DFT-r2SCAN predicts that PtNbB in No. 63 has a bare conduction-electron plasma energy E_p of 4.71 eV, a smallest eigenvalue of the unscreened plasma frequency tensor of 3.08 eV, a lowest plasmon frequency of 18.54 eV, a solar absorptance α_s (opaque) of 41 %, a luminous transmittance of a 10 nm thick film of 17 % and a bandwidth of hyperbolic dispersion of 0.00 eV.
DFT-r2SCAN gives MgHfNiCu in F-43m a bare conduction-electron plasma energy E_p of 5.23 eV, a lowest plasmon frequency of 14.07 eV, a solar absorptance α_s (opaque) of 39 %, a luminous transmittance of a 10 nm thick film of 39 % and an interband ε_2 averaged over 800–2500 nm of 29.
DFT-r2SCAN gives Pd2Am in No. 227 a bare conduction-electron plasma energy E_p of 2.86 eV, a lowest plasmon frequency of 8.88 eV, a solar absorptance α_s (opaque) of 43 %, a luminous transmittance of a 10 nm thick film of 20 % and an interband ε_2 averaged over 800–2500 nm of 32.
DFT-r2SCAN gives AlAu3 in No. 71 a bare conduction-electron plasma energy E_p of 6.70 eV, a smallest eigenvalue of the unscreened plasma frequency tensor of 5.37 eV, a lowest plasmon frequency of 11.88 eV, a negative of the ratio of the real to the imaginary part of the permittivity at 633 nm of 0.79, a solar absorptance α_s (opaque) of 28 % and a luminous transmittance of a 10 nm thick film of 27 %.
DFT-r2SCAN predicts that Zr2Ge in No. 139 has a bare conduction-electron plasma energy E_p of 4.22 eV, a smallest eigenvalue of the unscreened plasma frequency tensor of 3.36 eV, a lowest plasmon frequency of 16.96 eV, a negative of the ratio of the real to the imaginary part of the permittivity at 633 nm of 0.00, a solar absorptance α_s (opaque) of 43 % and a luminous transmittance of a 10 nm thick film of 24 %.
DFT-r2SCAN predicts that AlCu2Mg3 in No. 227 has a bare conduction-electron plasma energy E_p of 3.22 eV, a lowest plasmon frequency of 12.82 eV, a negative of the ratio of the real to the imaginary part of the permittivity at 633 nm of 1.1, a solar absorptance α_s (opaque) of 24 %, a luminous transmittance of a 10 nm thick film of 17 % and an interband ε_2 averaged over 800–2500 nm of 83.
DFT-r2SCAN gives Al2Au2Ni3 in No. 166 a bare conduction-electron plasma energy E_p of 5.72 eV, a lowest plasmon frequency of 13.75 eV, a negative of the ratio of the real to the imaginary part of the permittivity at 633 nm of 0.54, a solar absorptance α_s (opaque) of 36 %, a luminous transmittance of a 10 nm thick film of 36 % and a bandwidth of hyperbolic dispersion of 0.00 eV.
DFT-r2SCAN predicts that Al2PtY in No. 63 has a bare conduction-electron plasma energy E_p of 4.06 eV, a smallest eigenvalue of the unscreened plasma frequency tensor of 3.09 eV, a lowest plasmon frequency of 15.44 eV, a negative of the ratio of the real to the imaginary part of the permittivity at 633 nm of 0.06, a solar absorptance α_s (opaque) of 45 % and a luminous transmittance of a 10 nm thick film of 23 %.
DFT-r2SCAN predicts that AlGaAg in No. 156 has a bare conduction-electron plasma energy E_p of 7.71 eV, a smallest eigenvalue of the unscreened plasma frequency tensor of 5.70 eV, a lowest plasmon frequency of 12.38 eV, a negative of the ratio of the real to the imaginary part of the permittivity at 633 nm of 0.77, a solar absorptance α_s (opaque) of 21 % and a luminous transmittance of a 10 nm thick film of 13 %.
DFT-r2SCAN predicts that Y2Pd5Cu5 in Pmmm has a bare conduction-electron plasma energy E_p of 4.65 eV, a smallest eigenvalue of the unscreened plasma frequency tensor of 4.23 eV, a negative of the ratio of the real to the imaginary part of the permittivity at 633 nm of 0.42, a solar absorptance α_s (opaque) of 36 %, a luminous transmittance of a 10 nm thick film of 29 % and a bandwidth of hyperbolic dispersion of 0.00 eV.
DFT-r2SCAN predicts that Ru2LaPN in No. 63 has a bare conduction-electron plasma energy E_p of 3.69 eV, a smallest eigenvalue of the unscreened plasma frequency tensor of 3.00 eV, a lowest plasmon frequency of 16.73 eV, a negative of the ratio of the real to the imaginary part of the permittivity at 633 nm of 0.09, a solar absorptance α_s (opaque) of 42 % and a luminous transmittance of a 10 nm thick film of 25 %.
DFT-r2SCAN predicts that MoTaC in No. 12 has a bare conduction-electron plasma energy E_p of 4.59 eV, a smallest eigenvalue of the unscreened plasma frequency tensor of 4.13 eV, a lowest plasmon frequency of 23.51 eV, a solar absorptance α_s (opaque) of 43 %, a luminous transmittance of a 10 nm thick film of 21 % and a bandwidth of hyperbolic dispersion of 0.00 eV.
DFT-r2SCAN predicts that LaYAu2Si2 in P-3m1 has a bare conduction-electron plasma energy E_p of 2.88 eV, a smallest eigenvalue of the unscreened plasma frequency tensor of 1.75 eV, a lowest plasmon frequency of 13.73 eV, a negative of the ratio of the real to the imaginary part of the permittivity at 633 nm of 0.21, a solar absorptance α_s (opaque) of 49 % and a luminous transmittance of a 10 nm thick film of 39 %.
DFT-r2SCAN gives CuRhZr2 in No. 38 a bare conduction-electron plasma energy E_p of 3.39 eV, a smallest eigenvalue of the unscreened plasma frequency tensor of 3.13 eV, a lowest plasmon frequency of 15.02 eV, a negative of the ratio of the real to the imaginary part of the permittivity at 633 nm of 0.07, a solar absorptance α_s (opaque) of 41 % and a luminous transmittance of a 10 nm thick film of 26 %.
DFT-r2SCAN gives Pd2La2Si in No. 15 a bare conduction-electron plasma energy E_p of 1.73 eV, a smallest eigenvalue of the unscreened plasma frequency tensor of 1.17 eV, a lowest plasmon frequency of 12.47 eV, a solar absorptance α_s (opaque) of 45 %, a luminous transmittance of a 10 nm thick film of 25 % and a bandwidth of hyperbolic dispersion of 0.00 eV.
DFT-r2SCAN gives BiZnPd6Ba2 in No. 12 a bare conduction-electron plasma energy E_p of 2.35 eV, a smallest eigenvalue of the unscreened plasma frequency tensor of 1.73 eV, a solar absorptance α_s (opaque) of 47 %, a luminous transmittance of a 10 nm thick film of 25 %, a bandwidth of hyperbolic dispersion of 0.00 eV and an interband ε_2 averaged over 800–2500 nm of 27.
DFT-r2SCAN gives NbRhIr4 in Cmmm a bare conduction-electron plasma energy E_p of 5.60 eV, a smallest eigenvalue of the unscreened plasma frequency tensor of 4.35 eV, a lowest plasmon frequency of 13.39 eV, a negative of the ratio of the real to the imaginary part of the permittivity at 633 nm of 0.13, a solar absorptance α_s (opaque) of 30 % and a luminous transmittance of a 10 nm thick film of 10 %.
DFT-r2SCAN predicts that Ni6Er3Si2 in No. 229 has a bare conduction-electron plasma energy E_p of 1.56 eV, a lowest plasmon frequency of 15.86 eV, a negative of the ratio of the real to the imaginary part of the permittivity at 633 nm of 0.45, a solar absorptance α_s (opaque) of 40 %, a luminous transmittance of a 10 nm thick film of 20 % and an interband ε_2 averaged over 800–2500 nm of 43.
DFT-r2SCAN gives ZnPtY2 in No. 38 a bare conduction-electron plasma energy E_p of 3.61 eV, a smallest eigenvalue of the unscreened plasma frequency tensor of 2.95 eV, a lowest plasmon frequency of 12.71 eV, a negative of the ratio of the real to the imaginary part of the permittivity at 633 nm of 0.69, a solar absorptance α_s (opaque) of 38 % and a luminous transmittance of a 10 nm thick film of 39 %.
DFT-r2SCAN predicts that Pt2NiY2 in No. 71 has a bare conduction-electron plasma energy E_p of 3.52 eV, a smallest eigenvalue of the unscreened plasma frequency tensor of 3.18 eV, a lowest plasmon frequency of 12.25 eV, a negative of the ratio of the real to the imaginary part of the permittivity at 633 nm of 0.13, a solar absorptance α_s (opaque) of 43 % and a luminous transmittance of a 10 nm thick film of 25 %.
DFT-r2SCAN predicts that Ru2TaSc in No. 123 has a bare conduction-electron plasma energy E_p of 3.73 eV, a smallest eigenvalue of the unscreened plasma frequency tensor of 3.35 eV, a lowest plasmon frequency of 12.84 eV, a solar absorptance α_s (opaque) of 47 %, a luminous transmittance of a 10 nm thick film of 17 % and a bandwidth of hyperbolic dispersion of 0.00 eV.
DFT-r2SCAN gives Rh2Ru in No. 139 a bare conduction-electron plasma energy E_p of 8.46 eV, a smallest eigenvalue of the unscreened plasma frequency tensor of 7.14 eV, a lowest plasmon frequency of 9.48 eV, a negative of the ratio of the real to the imaginary part of the permittivity at 633 nm of 0.87, a solar absorptance α_s (opaque) of 18 % and a luminous transmittance of a 10 nm thick film of 8 %.
DFT-r2SCAN predicts that CuPdBaSi in No. 160 has a bare conduction-electron plasma energy E_p of 5.04 eV, a smallest eigenvalue of the unscreened plasma frequency tensor of 1.34 eV, a lowest plasmon frequency of 10.92 eV, a negative of the ratio of the real to the imaginary part of the permittivity at 633 nm of 0.27, a solar absorptance α_s (opaque) of 41 % and a luminous transmittance of a 10 nm thick film of 42 %.
DFT-r2SCAN predicts that AlPtLa in No. 189 has a bare conduction-electron plasma energy E_p of 3.00 eV, a smallest eigenvalue of the unscreened plasma frequency tensor of 2.70 eV, a lowest plasmon frequency of 13.82 eV, a solar absorptance α_s (opaque) of 44 %, a luminous transmittance of a 10 nm thick film of 26 % and a bandwidth of hyperbolic dispersion of 0.00 eV.